formula, functional, remark, result
P42/mnm GeO2(100) on Fm-3m PbSe(100), r2SCAN+rVV10 with HSE06 band edges, -, VBM of GeO2 relative to PbSe -4.06 eV
cubic CrN (100)/tetragonal CdSnP2 (100) heterojunction, r2SCAN+rVV10 with HSE06 band edges, -, VBM of CrN relative to CdSnP2 0.05 eV; CBM of CrN relative to CdSnP2 0.47 eV
"tetragonal ZnSnAs2 (100)/cubic CuBr (100) heterojunction, fit 2", r2SCAN+rVV10, not checked against measurements, VBM of ZnSnAs2 relative to CuBr 0.34 eV; CBM of ZnSnAs2 relative to CuBr -0.26 eV
cubic GaSb (110)/rhombohedral RbYS2 (10-14) heterojunction, r2SCAN+rVV10 with HSE06 band edges, -, VBM of GaSb relative to RbYS2 1.92 eV; CBM of GaSb relative to RbYS2 -0.69 eV
cubic InAs (110)/cubic Cu3TaS4 (110) heterojunction, r2SCAN+rVV10 with HSE06 band edges, -, VBM of InAs relative to Cu3TaS4 0.70 eV; CBM of InAs relative to Cu3TaS4 -1.86 eV
cubic BAs (110)/cubic PrN (100) heterojunction, r2SCAN+rVV10 with HSE06 band edges, 4f levels left out, VBM of BAs relative to PrN -0.65 eV; CBM of BAs relative to PrN 0.69 eV
Pna21 BiInO3(110) on Fm-3m MgS(100), r2SCAN+rVV10 with HSE06 band edges, -, VBM of BiInO3 relative to MgS -1.01 eV
ε-GaSe (0001)/orthorhombic Y3TaO7 (110) heterojunction, r2SCAN+rVV10 with HSE06 band edges, -, VBM of GaSe relative to Y3TaO7 1.50 eV; CBM of GaSe relative to Y3TaO7 -1.78 eV